| compound | case | functional | remark | Arrhenius activation energy of molecular desorption at 250 °C [eV] | log10(A_des / s⁻¹) for molecular desorption at 250 °C | log10 of the rate coefficient for molecular desorption in s⁻¹ at 150 °C | log10 of the rate coefficient for molecular desorption in s⁻¹ at 250 °C | log10 of the rate coefficient for molecular desorption in s⁻¹ at 350 °C | log10 of the rate coefficient for molecular desorption in s⁻¹ at 450 °C |
|---|---|---|---|---|---|---|---|---|---|
| amorphous SiO₂ with 4.1 OH/nm² | H2 adsorbed on a full inhibitor layer of ethanol (bound by EtOH + OH* → C2H5O* + H2O; 3.4 per nm²), cell footprint 1.45 nm² | transition-state theory on r²SCAN+rVV10 | this method missed its lab check on layers' densities and losses; one patch of a glass that a learned potential made; the slab has a lower form | 0.01 | 12.3 | 12.1 | 12.2 | 12.2 | 12.2 |